Computed values

crystal, space group, case, method, result
V2W5, "C2/m, #12", "(001)-oriented surface, 13.7 Å film", HSE06, density of states within about 0.2 eV of the Fermi level 0.502 states/eV per atom
BiF3, "Cmcm, #63", "(001)-oriented surface, 10.9 Å film", PBEsol, ionization potential 8.32 eV